Formula; Space group; Functional; Remark; ΔH_mix relative to TiNb₅Ge₃ (R3) and TiTa₅Ge₃ (R3) [meV atom⁻¹]
titanium tantalum niobium germanide (TiTa₄NbGe₃); R3, #146; MS1; doubtful: the cell and its end members may not have kept one structure; 2.428